Simulation summary

Compound & Symmetry & System & Theory & Spread in the absorption edge across light polarizations [eV] & Linear absorption coefficient at a wavelength of 589 nm [per μm] & Theoretical maximum solar cell efficiency for a film 500 nm thick [%] & ion-clamped dielectric constant within the independent-particle approximation (IPA) & Abbe's number \\
\hline
Ag1 Bi1 O8 W2 & C2/m & gap: own, wavelength: 589, thickness: 500 & r²SCAN with independent particles and r²SCANh's gap & 0.15 & 0.00 & 0.2 & 5.19 & 20.3 \\